Calculated properties

At the level of a mean-field microkinetic model on RPBE//rev-vdW-DF2 (worse than guessing on published processes), two-step (AB) thermal ALD of W on single-crystal W(110), A = W(C6H6)2, B = H2O (doses: 10 Pa for 2 s then 100 Pa for 10 s, with 5 s purges) (remark: this model missed its lab check; the model has no sink for the precursor's carbon, so any that stays limits growth; saturation is unsure, as dense layers rebuild the surface; no growth of W; that may be false, as this functional puts deposition too far uphill) shows a net W deposition per ALD cycle at 100 °C of 0.00 atoms/nm², a net W deposition per ALD cycle at 200 °C of 0.00 atoms/nm², a net W deposition per ALD cycle at 300 °C of 0.00 atoms/nm² and a net W deposition per ALD cycle at 400 °C of 0.013 atoms/nm².